Simulation summary

LiAlTe₂ (I-42d, No. 122) by r2SCAN with spin-orbit coupling → overall uniaxial spin fraction at the valence band maximum in r²SCAN 50 %, CBM spin splitting (r2SCAN) 0.000 meV, r2SCAN k-linear spin-splitting coefficient at the CBM 0.00 eV Å, proportion of Rashba-type spin texture at the CB edge calculated with r²SCAN 0.00 %, valley splitting at the valence band maximum (r2SCAN) 0.000 meV
Ag₂In₂Te₃S (C2, No. 5) by r2SCAN with spin-orbit coupling → overall uniaxial spin fraction at the valence band maximum in r²SCAN 71 %, CBM spin splitting (r2SCAN) 8 meV, r2SCAN k-linear spin-splitting coefficient at the CBM 0.72 eV Å, proportion of Rashba-type spin texture at the CB edge calculated with r²SCAN 91 %, uniaxial spin fraction at the CB edge (r2SCAN) 79 %, overall uniaxial spin fraction at the conduction band minimum in r²SCAN 79 %